B2GP-PLYP-D3(BJ)//ωB97X-D3(BJ) run on gaseous PtO(OH)2, name: dihydroxooxoplatinum finished: singlet-to-triplet electronic energy change = 0.87 eV